Simulation summary

| Formula | Space group | Functional | Energy separation between the two highest valence bands [eV] |
|---|---|---|---|
| SnP4O12 | Pbcn | r2SCAN | 0.00 |